DFT results

Compound  Symmetry  Case  Theory  Remark  Result
first Ga-As hydrolysis transition state (GaAs cluster model Ga(OH)2(H2O)-AsH2, aqueous)  -  6 further explicit waters, in pure water, hydrolysis; at this point: H transfer  ωB97M-V/SMD//B3LYP-D4  -  Ga-As Wiberg bond order (bond to the leaving group) 0.78; intrinsic atomic orbital charge on the central Ga 1.14 e; intrinsic atomic orbital charge on the leaving As 0.12 e
TiN(100) (clean surface)  -  reaction [C6H3N3]H* + RuO4 → [C6H3N3]ORuO2(OH)* at a full inhibitor layer of benzotriazole (bound by benzotriazole → C6H4N3* + ½ H2; 5.0 per nm²), 1.78 nm² cell, gas at 10 Pa  transition-state theory on rev-vdW-DF2//r2SCAN+rVV10  not checked against measurements; from a constrained structure, not a true saddle; the adsorbed precursor is ionized, so this holds only at about one per cell; the true top may be higher; with estimated vibrations  log10 of the net rate per site in s⁻¹, ignoring competing reactions (150 °C) -1.6; log10 of the net rate per site in s⁻¹, ignoring competing reactions (250 °C) -1.5; log10 of the net rate per site in s⁻¹, ignoring competing reactions (350 °C) -3.0
LiAl  Fd-3m  interstitial O  PBEsol + defect scattering theory  not checked against measurements  residual resistivity in the dilute limit 79.3 μΩ cm per at.%
the reaction CH2NH2* → CHNH2* + H* on Al/Rh-terminated RhAl(110)  -  -  r2SCAN+rVV10//rev-vdW-DF2  not checked against measurements  reaction energy (each species adsorbed separately) 0.00 eV